DFT results

Crystal & Space group & Theory & Ratio of absorption cross-section to particle volume for a small sphere suspended in water at wavelengths of 400 to 700 nm [μm²/μm³] & Ratio of absorption cross-section to particle volume for a small sphere suspended in water at wavelengths of 700 to 1350 nm [μm²/μm³] \\
\hline
La$_2$RuPt$_3$Ge$_4$ & No. 115 & DFT-r2SCAN & 17 & 5.7 \\
Zr$_3$NbRu$_4$ & No. 47 & DFT-r2SCAN & 9.3 & 4.7 \\